DFT results

formula & symmetry & theory & elastic constant (C11) [GPa] & elastic constant (C12) [GPa] & elastic constant (C13) [GPa] & elastic constant (C33) [GPa] & elastic constant (C44) [GPa] \\
\hline
Er3Ni13B2 & P6/mmm & r²SCAN & 285 & 114 & 113 & 334 & 78.5 \\